{"formula": "tetragonal O2Sm2Te", "sg": "I4/mmm", "xc": "r2SCAN", "d_NN(Sm–O) [Å]": 2.30, "d_NN(Sm–Te) [Å]": 3.50}
{"formula": "trigonal chromium(III) selenide (Cr2Se3)", "sg": "P-31c", "xc": "r2SCAN", "d_NN(Cr–Se) [Å]": 2.52}
{"formula": "Na6O(SO4)2", "sg": "Fm-3m", "xc": "r2SCAN", "d_NN(S–O) [Å]": 1.48, "d_NN(Na–O) [Å]": 2.28}
{"formula": "tetragonal N2OSr3Zn", "sg": "P4/mmm", "xc": "r2SCAN", "d_NN(Zn–N) [Å]": 1.82, "d_NN(Sr–O) [Å]": 2.45, "d_NN(Sr–N) [Å]": 2.63}
{"formula": "orthorhombic Bi2O5Zr", "sg": "Pnma", "xc": "r2SCAN", "d_NN(Zr–O) [Å]": 2.17, "d_NN(Bi–O) [Å]": 2.24}
{"formula": "trigonal Ce2S3U", "sg": "P-3m1", "xc": "r2SCAN", "d_NN(U–S) [Å]": 2.82, "d_NN(Ce–S) [Å]": 2.87}
{"formula": "monoclinic C2HoKO6", "sg": "C2/c", "xc": "r2SCAN", "d_NN(C–O) [Å]": 1.26, "d_NN(Ho–O) [Å]": 2.26, "d_NN(K–O) [Å]": 2.77}
{"formula": "monoclinic AgMgO7P2", "sg": "C2", "xc": "r2SCAN", "d_NN(P–O) [Å]": 1.49, "d_NN(Mg–O) [Å]": 2.00, "d_NN(Ag–O) [Å]": 2.17}
{"formula": "Ruddlesden–Popper potassium tetrafluoronickelate(II)", "xc": "r2SCAN+U", "d_NN(Ni–F) [Å]": 2.00, "d_NN(K–F) [Å]": 2.62}
{"formula": "hexagonal zirconium trichloride (ZrCl3)", "sg": "P63/mcm", "xc": "r2SCAN+rVV10", "d_NN(Zr–Cl) [Å]": 2.55}
{"formula": "orthorhombic CdCu2Se2SiTe2", "sg": "Fmm2", "xc": "r2SCAN+rVV10", "d_NN(Si–Se) [Å]": 2.32, "d_NN(Cu–Se) [Å]": 2.42, "d_NN(Si–Te) [Å]": 2.52, "d_NN(Cd–Se) [Å]": 2.70}
{"formula": "Bi6MoO12", "sg": "R-3", "xc": "r2SCAN", "d_NN(Mo–O) [Å]": 1.93, "d_NN(Bi–O) [Å]": 2.16}
{"formula": "CrNiP", "sg": "P-62m", "xc": "r2SCAN", "d_NN(Ni–P) [Å]": 2.25, "d_NN(Cr–P) [Å]": 2.40}
{"formula": "1T'-tantalum ditelluride", "xc": "r2SCAN+rVV10", "d_NN(Ta–Te) [Å]": 2.66}
{"formula": "NiAs-type titanium arsenide", "sg": "P63/mmc", "xc": "r2SCAN", "d_NN(Ti–As) [Å]": 2.60}
{"formula": "tetragonal BaO2Sr", "sg": "P4/mmm", "xc": "r2SCAN", "d_NN(Ba–O) [Å]": 2.68, "d_NN(Sr–O) [Å]": 2.68}
{"formula": "monoclinic CdHg2Se3", "sg": "Cc", "xc": "r2SCAN+rVV10", "d_NN(Cd–Se) [Å]": 2.64, "d_NN(Hg–Se) [Å]": 2.66}
{"formula": "tetragonal Ag2CdSe4Sn", "sg": "I-42m", "xc": "r2SCAN+rVV10", "d_NN(Sn–Se) [Å]": 2.56, "d_NN(Ag–Se) [Å]": 2.62, "d_NN(Cd–Se) [Å]": 2.66}
{"formula": "tetragonal calcium peroxide (CaO2)", "sg": "I4/mmm", "xc": "r2SCAN", "smallest oxygen–oxygen separation d_min [Å]": 1.49, "d_NN(Ca–O) [Å]": 2.43}
{"formula": "cubic Sb5Se8", "sg": "F-43m", "xc": "r2SCAN+rVV10", "d_NN(Sb–Se) [Å]": 2.59}
{"formula": "monoclinic GeKNdS4", "sg": "P21", "xc": "r2SCAN+rVV10", "d_NN(Ge–S) [Å]": 2.18, "d_NN(Nd–S) [Å]": 2.87, "d_NN(K–S) [Å]": 3.19}
{"formula": "orthorhombic BS3Sm", "sg": "Pna21", "xc": "r2SCAN", "d_NN(B–S) [Å]": 1.80, "d_NN(Sm–S) [Å]": 2.86}
{"formula": "trigonal Ca2S3Sr", "sg": "P-3m1", "xc": "r2SCAN", "d_NN(Ca–S) [Å]": 2.87, "d_NN(Sr–S) [Å]": 2.98}
{"formula": "rhombohedral zirconium monobromide (ZrBr)", "sg": "R-3m", "xc": "r2SCAN+rVV10", "d_NN(Zr–Br) [Å]": 2.77}
{"formula": "monoclinic sodium iron carbonophosphate (Na3Fe(CO3)(PO4))", "sg": "P21/m", "xc": "r2SCAN+U", "d_NN(C–O) [Å]": 1.28, "d_NN(P–O) [Å]": 1.53, "d_NN(Fe–O) [Å]": 2.07, "d_NN(Na–O) [Å]": 2.30}
{"formula": "monoclinic Cu2S3Si", "xc": "r2SCAN", "d_NN(Si–S) [Å]": 2.10, "d_NN(Cu–S) [Å]": 2.26}
{"formula": "tetragonal As2Co2La", "sg": "I4/mmm", "xc": "r2SCAN", "d_NN(Co–As) [Å]": 2.33, "d_NN(La–As) [Å]": 3.23}
{"formula": "GaS", "sg": "C2/m", "xc": "r2SCAN+rVV10", "d_NN(Ga–S) [Å]": 2.32}
{"formula": "rhombohedral Cu3S3TaTe", "sg": "R3m", "xc": "r2SCAN", "d_NN(Ta–S) [Å]": 2.30, "d_NN(Cu–S) [Å]": 2.33, "d_NN(Cu–Te) [Å]": 2.63}
{"formula": "triclinic F3Mo5O12", "sg": "P1", "xc": "r2SCAN+U", "d_NN(Mo–O) [Å]": 1.74, "d_NN(Mo–F) [Å]": 1.99}
{"formula": "monoclinic Au3BiO6", "sg": "C2/m", "xc": "r2SCAN", "d_NN(Au–O) [Å]": 1.98, "d_NN(Bi–O) [Å]": 2.38}
{"formula": "orthorhombic ClHMnO", "sg": "Pnma", "xc": "r2SCAN+U+rVV10", "d_NN(O–H) [Å]": 0.97, "d_NN(Mn–O) [Å]": 2.13, "d_NN(Mn–Cl) [Å]": 2.54}